Computed values

hexagonal scandium(III) sulfide (Sc$_2$S$_3$) (P6$_3$/m)
functional: DFT (r2SCAN)
mass density: 2.54 g cm⁻³
energy above the lowest-energy combination of other phases: 69 meV atom⁻¹
cohesive energy E$_c$: 5.51 eV atom⁻¹
experiment: Sc2S3 (Fddd): cohesive energy 5.71 eV per atom (heats of formation); Sc2S3 (orthorhombic, Fddd): density 2.91 g/cm³ (298 K)

rhombohedral MgSc(CN$_2$)N (R3m), temperature: 300
functional: Boltzmann equation in r2SCAN
r²SCAN-calculated mean κ$_{ph}$ at 300 K: 14.3 W m⁻¹ K⁻¹
300 K lattice thermal conductivity (LTC) in the lowest-κ direction from r2SCAN Boltzmann transport calculations: 10.69 W m⁻¹ K⁻¹
ratio of κ$_L$ in the most conductive direction to that in the least conductive at 300 K (Boltzmann transport, r²SCAN): 1.50
mean fractional phonon linewidth at T = 300 K from r²SCAN Boltzmann transport calculations: 1.39 %
fraction of the phonon thermal conductivity carried by interband tunneling at 300 K (r2SCAN BTE): 1.72 %

monoclinic tetraphosphorus hexasulfide (P$_4$S$_6$) (P2$_1$/c), (001)-oriented surface
functional: r2SCAN+rVV10
specific surface energy: 0.2 J/m²

trigonal FeAlBP$_3$O$_{12}$ (P$\bar{3}$)
functional: r2SCAN+U
shear modulus G: 55 GPa
Young's modulus: 134 GPa

LiPrO2 (P21/c)
functional: DFT (r2SCAN)
remark: 4f moments left out
net magnetic moment μ: 0.0 μ_B/atom

triclinic Tl$_5$VO$_5$ (P1)
functional: r2SCAN+rVV10
mass density: 8.60 g cm⁻³
energy above the lowest-energy combination of other phases: 21 meV atom⁻¹
cohesive energy E$_c$: 4.21 eV atom⁻¹

rhombohedral Hf$_2$Mn$_3$Ir (R$\bar{3}$m)
functional: DFT (r2SCAN)
shear modulus G: 89 GPa
Young's modulus: 220 GPa

tetragonal copper(II) fluoride (CuF$_2$) (P4$_2$/mnm), (110)-oriented surface
functional: DFT (r2SCAN)
specific surface energy: 0.2 J/m²

tetragonal Li$_2$Ti$_3$Pd$_2$AuIn$_3$(102) (I$\bar{4}$m2)
functional: DFT (r2SCAN)
remark: may be polar
specific surface energy: 1.6 J/m²

hexagonal ordered W$_{0.5}$Mo$_{0.5}$SeS (P$\bar{6}$m2)
functional: r2SCAN+rVV10
compression modulus: 55 GPa

Rb4FeCrO8 (P21/m)
functional: r2SCAN+U
calculated smallest direct band-gap energy E$_g$,dir: 2.23 eV

MgCd3Sb8 (C222), temperature: 600, bands: hse06, carriers: holes, doping: 19
functional: perturbation theory (r2SCAN)
high-frequency dielectric constant used as input to AMSET: 16.8

rhombohedral ScZrMoTc$_3$ (R3m)
functional: DFT (r2SCAN)
V/N: 17 Å^3/atom

hexagonal Mg$_3$AlO$_2$ (P6$_3$/mmc)
functional: DFT (r2SCAN)
compression modulus: 107 GPa

Ti3Si (I-4)
functional: DFT (r2SCAN)
mass density: 4.38 g cm⁻³
cohesive energy E$_c$: 5.19 eV atom⁻¹
density of states at the Fermi energy: 0.897 per eV per atom

monoclinic lead zirconate (PbZrO$_3$) (P2$_1$/c)
functional: hybrid DFT (HSE06)
net magnetic moment μ: 0.0 μ_B/atom